YMgZr2Ir4 [R-3m] by r2SCAN => unscreened Drude ħω_p 4.57 eV, lowest plasmon frequency 13.42 eV, negative of the ratio of the real to the imaginary part of the permittivity at 633 nm 0.12, solar-weighted absorptance of an optically thick sample 43 %, daylight transmission at 10 nm thickness 35 %, spectral width of the hyperbolic regime 0.00 eV
Zr3Co2RuGa3 [P-62m] by r2SCAN => unscreened Drude ħω_p 2.57 eV, minimum unscreened plasma energy over polarizations 2.29 eV, lowest plasmon frequency 17.21 eV, solar-weighted absorptance of an optically thick sample 48 %, daylight transmission at 10 nm thickness 18 %, spectral width of the hyperbolic regime 0.00 eV
MgNb2Rh2 [P4/mbm] by r2SCAN => unscreened Drude ħω_p 3.62 eV, minimum unscreened plasma energy over polarizations 3.13 eV, lowest plasmon frequency 13.14 eV, solar-weighted absorptance of an optically thick sample 42 %, daylight transmission at 10 nm thickness 19 %, spectral width of the hyperbolic regime 0.00 eV
BaMg8Al4 [I4/mmm] by r2SCAN => unscreened Drude ħω_p 4.86 eV, minimum unscreened plasma energy over polarizations 3.95 eV, lowest plasmon frequency 11.55 eV, negative of the ratio of the real to the imaginary part of the permittivity at 633 nm 0.95, solar-weighted absorptance of an optically thick sample 23 %, daylight transmission at 10 nm thickness 17 %
Ga6Al [P4/nbm] by r2SCAN => unscreened Drude ħω_p 6.58 eV, minimum unscreened plasma energy over polarizations 6.48 eV, lowest plasmon frequency 13.79 eV, negative of the ratio of the real to the imaginary part of the permittivity at 633 nm 1.3, solar-weighted absorptance of an optically thick sample 16 %, daylight transmission at 10 nm thickness 8 %
Zr2As5 [Cmcm] by r2SCAN+rVV10 => unscreened Drude ħω_p 4.06 eV, minimum unscreened plasma energy over polarizations 1.17 eV, lowest plasmon frequency 18.75 eV, solar-weighted absorptance of an optically thick sample 41 %, daylight transmission at 10 nm thickness 27 %, spectral width of the hyperbolic regime 0.49 eV
TiTa4Nb [P-3m1] by r2SCAN => unscreened Drude ħω_p 5.92 eV, minimum unscreened plasma energy over polarizations 5.82 eV, lowest plasmon frequency 13.88 eV, negative of the ratio of the real to the imaginary part of the permittivity at 633 nm 0.67, solar-weighted absorptance of an optically thick sample 32 %, daylight transmission at 10 nm thickness 42 %
Sr2Pd5Ag5 [Pmmm] by r2SCAN => unscreened Drude ħω_p 4.31 eV, minimum unscreened plasma energy over polarizations 3.77 eV, lowest plasmon frequency 7.20 eV, negative of the ratio of the real to the imaginary part of the permittivity at 633 nm 0.23, solar-weighted absorptance of an optically thick sample 42 %, daylight transmission at 10 nm thickness 27 %